compound & space group & theory & result \\
\hline
tetragonal Li2MgGeS4 & No. 82 & hybrid DFT (HSE06) & volume 20.9 Å³ per atom \\
monoclinic Sr2PdAg & No. 11 & DFT (r2SCAN) & shortest distance from Pd to another atom 2.838 Å \\